{"compound": "4H-SiC(000-1), with one H on each top C atom", "system": "etch step (*Si)3CH + CH3(g) → (*Si)3C• + CH4(g) (CH3• taking H), 0.98 nm² cell", "method": "RPBE//r2SCAN+rVV10", "remark": "r2SCAN+rVV10 missed its lab check on barriers; on the hexagonally stacked one of this polytype's two terraces; semilocal DFT tends to lower or remove radicals' barriers", "intrinsic activation barrier (referenced to the adsorbed reactants) [eV]": 0.33, "transition-state energy relative to the separated reactants [eV]": 0.38, "reverse barrier height measured from the adsorbed product state [eV]": 0.78, "overall activation energy (maximum energy rise from any state to any later state, desorption included) [eV]": 0.38}
{"compound": "MgO", "space_group": "Fm-3m", "system": "N on O's site next to a vacancy of Mg, charge 0, spin 1/2, about Cs symmetry, nucleus: Mg with 5 O at 2.03 to 2.16 Å and 1 N at 2.21 Å, 2.21 Å from the atom with the most spin, mean of 2 alike", "method": "PBEsol on HSE06 geometries", "remark": "this charge is never the stable one; the isotropic part lacks core polarization", "isotropic part of the ²⁵Mg hyperfine tensor [MHz]": 2.65, "axial component b of the ²⁵Mg hyperfine tensor (A∥ = A_iso + 2b) [MHz]": -0.15}